{"compound": "Sr3Ga3Al", "space_group": "C2/m", "method": "DFT-r2SCAN", "plasma frequency [eV]": 2.05, "rms Fermi velocity [×10⁵ m/s]": 3.10, "resistivity times mean free path [×10⁻¹⁶ Ω m²]": 39.8, "lowest plasma frequency [eV]": 1.54, "highest plasma frequency [eV]": 2.65, "resistivity times mean free path along best axis [×10⁻¹⁶ Ω m²]": 25.3}
{"compound": "ruthenium zinc germanide Ru₂Zn₂Ge", "space_group": "P4/mbm, #127", "method": "DFT-r2SCAN", "plasma frequency [eV]": 2.66, "rms Fermi velocity [×10⁵ m/s]": 2.77, "resistivity times mean free path [×10⁻¹⁶ Ω m²]": 23.0, "lowest plasma frequency [eV]": 1.96, "highest plasma frequency [eV]": 3.68, "resistivity times mean free path along best axis [×10⁻¹⁶ Ω m²]": 13.5}